Simulation summary

GeSi<sub>5</sub>N<sub>8</sub> [Pm, #6], Se replacing N (site 8 of 8), 1 in 16 / PBE / substitution energy E<sub>sub</sub> 6.4 eV
Nb<sub>3</sub>Ga<sub>2</sub> [P4/mbm, #127] / PBEsol / density of electronic states g(E) within roughly 0.4 eV on either side of the Fermi level 0.419 states/eV per atom